First-principles data

transition-state theory on HSE06-D3(BJ)//r2SCAN+rVV10 gives the reaction O-H* + AlMe2(OiPr) → O-AlMe2* + iPrOH (AlMe2(OiPr) = isopropoxodimethylaluminium) on methylated a-SiO2 slab modeling SiOCH, bearing 2.8 Si-CH3 groups and 1.4 OH groups per nm² (1.45 nm² periodic slab, gas held at 10 Pa) (remark: r2SCAN+rVV10 missed its lab check on sticking probabilities; an upper limit; no saddle was found; one patch of a glass that a learned potential made; the slab may have a lower form) a log10 of the site-normalized net reaction rate in s⁻¹ at 150 °C, with competing channels neglected of 4.4, a log10 of the site-normalized net reaction rate in s⁻¹ at 250 °C, with competing channels neglected of 4.3, a log10 of the site-normalized net reaction rate in s⁻¹ at 350 °C, with competing channels neglected of 4.3 and a log10 of the site-normalized net reaction rate in s⁻¹ at 450 °C, with competing channels neglected of 4.3.
transition-state theory on optB88-vdW//r2SCAN+rVV10 predicts that the reaction O-H* + Hf(MeCp)2Me(OMe) → O-Hf(MeCp)2Me* + MeOH (Hf(MeCp)2Me(OMe) = methoxo(methyl)bis(methylcyclopentadienyl)hafnium) at a full inhibitor layer of acetic acid (bound by AcOH + OH* → C2H3O2* + H2O; 6.7 per nm²), less one molecule per cell, on amorphous HfO2 with 6.7 OH per nm² (1.19 nm² cell, gas at 10 Pa) (remark: not checked against measurements; a surface atom is drawn up, over an unknown barrier; an unconfirmed saddle; one patch of a glass that a learned potential made; other bonds change too; with estimated vibrations) has a log10 of the site-normalized net reaction rate in s⁻¹ at 150 °C, with competing channels neglected of -9.6, a log10 of the site-normalized net reaction rate in s⁻¹ at 250 °C, with competing channels neglected of -8.6 and a log10 of the site-normalized net reaction rate in s⁻¹ at 350 °C, with competing channels neglected of -7.9.
transition-state theory on r2SCAN+rVV10 predicts that the reaction [C2H5O]* + Ru(EtCp)2 → EtCp* + [C2H5O]Ru(EtCp) (Ru(EtCp)2 = bis(ethylcyclopentadienyl)ruthenium) at a full inhibitor layer of ethanol (bound by EtOH → C2H5O* + ½ H2; 5.4 per nm²), less one molecule per cell, on clean Co(0001) surface (1.47 nm² periodic slab, gas held at 10 Pa) (remark: not checked against measurements; a lower path may exist; from a constrained structure, not a true saddle; the final products' energy is unknown; the reference layer relaxed to a lower form; with estimated vibrations) has a log10 of the site-normalized net reaction rate in s⁻¹ at 150 °C, with competing channels neglected of -40.5, a log10 of the site-normalized net reaction rate in s⁻¹ at 250 °C, with competing channels neglected of -33.0 and a log10 of the site-normalized net reaction rate in s⁻¹ at 350 °C, with competing channels neglected of -27.9.
transition-state theory on optB88-vdW//r2SCAN+rVV10 predicts that the reaction Ru(tmm)(CO)3 → C7H5O3Ru* + H* (by C-H scission; Ru(tmm)(CO)3 = tricarbonyl(trimethylenemethane)ruthenium) at a full inhibitor layer of acetylacetone (enol) (bound by Hacac → C5H7O2* + ½ H2; 2.7 per nm²), less one molecule per cell, on clean W(110) surface (1.48 nm² periodic slab, gas held at 10 Pa) (remark: not checked against measurements; assumes that the H is carried off; with estimated vibrations) has a log10 of the site-normalized net reaction rate in s⁻¹ at 150 °C, with competing channels neglected of 4.2, a log10 of the site-normalized net reaction rate in s⁻¹ at 250 °C, with competing channels neglected of 4.2 and a log10 of the site-normalized net reaction rate in s⁻¹ at 350 °C, with competing channels neglected of 4.1.
transition-state theory on optB88-vdW//r2SCAN+rVV10 predicts that the reaction Hf(NMe2)4 → C8H23HfN4* + H* (by C-H scission; Hf(NMe2)4 = tetrakis(dimethylamido)hafnium) at a full inhibitor layer of butanethiol (bound by BuSH → C4H9S* + ½ H2; 6.1 per nm²) on bare Cu(111) (1.48 nm² cell, gas at 10 Pa) (remark: not checked against measurements; a surface atom is drawn up, over an unknown barrier; from a constrained structure, not a true saddle; the final products' energy is unknown; with estimated vibrations) has a log10 of the site-normalized net reaction rate in s⁻¹ at 150 °C, with competing channels neglected of -41.6, a log10 of the site-normalized net reaction rate in s⁻¹ at 250 °C, with competing channels neglected of -34.7 and a log10 of the site-normalized net reaction rate in s⁻¹ at 350 °C, with competing channels neglected of -29.9.
transition-state theory on ωB97M-V//r2SCAN+rVV10 predicts that the reaction O-H* + Ru(tmm)(CO)3 → O-Ru(CO)3(tmm·H)* (Ru(tmm)(CO)3 = tricarbonyl(trimethylenemethane)ruthenium) on a-Al2O3 (7.2 OH/nm²) (1.11 nm² periodic slab, gas held at 10 Pa) (remark: r2SCAN+rVV10 missed its lab check on sticking probabilities; a lower path may exist; one patch of a glass that a learned potential made; the product can fall back, so it assumes a further step that takes 1 s; the slab has a lower form; with estimated vibrations) has a log10 of the site-normalized net reaction rate in s⁻¹ at 150 °C, with competing channels neglected of -10.6, a log10 of the site-normalized net reaction rate in s⁻¹ at 250 °C, with competing channels neglected of -11.3, a log10 of the site-normalized net reaction rate in s⁻¹ at 350 °C, with competing channels neglected of -11.7 and a log10 of the site-normalized net reaction rate in s⁻¹ at 450 °C, with competing channels neglected of -12.0.
transition-state theory on HSE06-D3(BJ)//r2SCAN+rVV10 predicts that the reaction C3H9OSi* + H2 → C3H10OSi + H* at a full inhibitor layer of (dimethylamino)trimethylsilane (bound by SiMe3(NMe2) + H* → SiC3H9* + C2H7N; 3.4 per nm²) on a-TiO2 (4.1 OH/nm²) (1.46 nm² periodic slab, gas held at 10 Pa) (remark: r2SCAN+rVV10 missed its lab check on layers' densities and losses; one patch of a glass that a learned potential made) has a log10 of the site-normalized net reaction rate in s⁻¹ at 150 °C, with competing channels neglected of -18.2, a log10 of the site-normalized net reaction rate in s⁻¹ at 250 °C, with competing channels neglected of -13.7, a log10 of the site-normalized net reaction rate in s⁻¹ at 350 °C, with competing channels neglected of -11.0 and a log10 of the site-normalized net reaction rate in s⁻¹ at 450 °C, with competing channels neglected of -9.1.
transition-state theory on optB88-vdW//r2SCAN+rVV10 predicts that the reaction Hf(NMe2)4 → C8H23HfN4* + H* (by C-H scission; Hf(NMe2)4 = tetrakis(dimethylamido)hafnium) at a full inhibitor layer of pyridine (bound by pyridine → C5H4N* + ½ H2; 4.6 per nm²), less one molecule per cell, on clean Mo(110) surface (1.54 nm² periodic slab, gas held at 10 Pa) (remark: not checked against measurements; assumes that the H is carried off; with estimated vibrations) has a log10 of the site-normalized net reaction rate in s⁻¹ at 150 °C, with competing channels neglected of -6.3, a log10 of the site-normalized net reaction rate in s⁻¹ at 250 °C, with competing channels neglected of -6.3 and a log10 of the site-normalized net reaction rate in s⁻¹ at 350 °C, with competing channels neglected of -6.3.
transition-state theory on r2SCAN+rVV10 predicts that the reaction [C2H3O2]* + Mo(NMe2)4 → NMe2* + [C2H3O2]Mo(NMe2)3* (Mo(NMe2)4 = tetrakis(dimethylamido)molybdenum) at a full inhibitor layer of acetic acid (bound by AcOH → C2H3O2* + ½ H2; 5.6 per nm²) on bare TiN(100) (1.78 nm² cell, gas at 10 Pa) (remark: not checked against measurements; from a constrained structure, not a true saddle; its electronic state is in doubt; the final products' energy is unknown; with estimated vibrations) has a log10 of the site-normalized net reaction rate in s⁻¹ at 150 °C, with competing channels neglected of -41.8, a log10 of the site-normalized net reaction rate in s⁻¹ at 250 °C, with competing channels neglected of -35.1 and a log10 of the site-normalized net reaction rate in s⁻¹ at 350 °C, with competing channels neglected of -30.5.
transition-state theory on rev-vdW-DF2//r2SCAN+rVV10 predicts that the reaction Ta(NMe2)5 → C10H29N5Ta* + H* (by C-H scission; Ta(NMe2)5 = pentakis(dimethylamido)tantalum) at a full inhibitor layer of butanethiol (bound by BuSH → C4H9S* + ½ H2; 5.7 per nm²), less one molecule per cell, on clean Ru(0001) surface (1.57 nm² periodic slab, gas held at 10 Pa) (remark: not checked against measurements; from a constrained structure, not a true saddle; the final products' energy is unknown; with estimated vibrations) has a log10 of the site-normalized net reaction rate in s⁻¹ at 150 °C, with competing channels neglected of -53.6, a log10 of the site-normalized net reaction rate in s⁻¹ at 250 °C, with competing channels neglected of -44.6 and a log10 of the site-normalized net reaction rate in s⁻¹ at 350 °C, with competing channels neglected of -38.4.
transition-state theory on ωB97M-V//r2SCAN+rVV10 gives the reaction CH3O3S* + H* → MeSO3H at a full inhibitor layer of methanesulfonic acid (bound by MeSO3H + NH2* → CH3SO3* + NH3; 3.4 per nm²) on amorphous Si3N4 with 4.3 NH2 and 4.3 NH per nm² (1.16 nm² cell) (remark: r2SCAN+rVV10 missed its lab check on layers' densities and losses; a lower path may exist; its edge-sharing tetrahedra may be unusually reactive; one patch of a glass that a learned potential made; the loss may only thin the layer; the slab has a lower form) a log10 of the site-normalized net reaction rate in s⁻¹ at 150 °C, with competing channels neglected of -33.4, a log10 of the site-normalized net reaction rate in s⁻¹ at 250 °C, with competing channels neglected of -23.5, a log10 of the site-normalized net reaction rate in s⁻¹ at 350 °C, with competing channels neglected of -16.8 and a log10 of the site-normalized net reaction rate in s⁻¹ at 450 °C, with competing channels neglected of -12.0.
transition-state theory on r2SCAN+rVV10 gives the reaction Ge2H6 → GeH2(GeH3)* + H* on bare Si(100), with buckled dimers (p(2×2)) (1.18 nm² cell, gas at 10 Pa) (remark: this method missed its lab check on sticking probabilities; a lower path may exist; with estimated vibrations) a log10 of the site-normalized net reaction rate in s⁻¹ at 150 °C, with competing channels neglected of 4.3, a log10 of the site-normalized net reaction rate in s⁻¹ at 250 °C, with competing channels neglected of 4.3, a log10 of the site-normalized net reaction rate in s⁻¹ at 350 °C, with competing channels neglected of 4.2 and a log10 of the site-normalized net reaction rate in s⁻¹ at 450 °C, with competing channels neglected of 4.1.
transition-state theory on optB88-vdW//r2SCAN+rVV10 predicts that the reaction O-H* + HfCl4 → O-HfCl3* + HCl at a full inhibitor layer of aniline (bound by aniline + OH* → C6H6N* + H2O; 4.2 per nm²) on OH-covered Cu2O(100) (5.6 bridging OH per nm²), a model for native Cu oxide (1.43 nm² periodic slab, gas held at 10 Pa) (remark: not checked against measurements; with estimated vibrations) has a log10 of the site-normalized net reaction rate in s⁻¹ at 150 °C, with competing channels neglected of -16.8, a log10 of the site-normalized net reaction rate in s⁻¹ at 250 °C, with competing channels neglected of -13.6 and a log10 of the site-normalized net reaction rate in s⁻¹ at 350 °C, with competing channels neglected of -11.4.
transition-state theory on optB88-vdW//r2SCAN+rVV10 predicts that the reaction HfCp2Me2 → Hf(C5H5)2Me* + Me* (HfCp2Me2 = bis(cyclopentadienyl)dimethylhafnium) on a-WO3 with 4.1 OH/nm² (W native oxide model) (1.46 nm² periodic slab, gas held at 10 Pa) (remark: r2SCAN+rVV10 missed its lab check on sticking probabilities; one patch of a glass that a learned potential made; the product can fall back, so it assumes a further step that takes 1 s; with estimated vibrations) has a log10 of the site-normalized net reaction rate in s⁻¹ at 150 °C, with competing channels neglected of 3.0, a log10 of the site-normalized net reaction rate in s⁻¹ at 250 °C, with competing channels neglected of 1.6, a log10 of the site-normalized net reaction rate in s⁻¹ at 350 °C, with competing channels neglected of -1.0 and a log10 of the site-normalized net reaction rate in s⁻¹ at 450 °C, with competing channels neglected of -2.9.